Calculated properties

According to LAK, Ga$_{4}$AsN$_{3}$ (P-43m) (remark: doubtful: it includes the strain energy of another functional's geometry) has an energy of mixing from GaAs and GaN in the F-43m structure of 319.0 meV/atom.